Simulation summary

tetragonal platinum(II) sulfide, tin incorporated on the sulfur sublattice, 1 in every 16 substituted by vdW-DF-cx (remark: doubtful: it includes the strain energy of another functional's geometry) → substitution energy E_sub 3.26 eV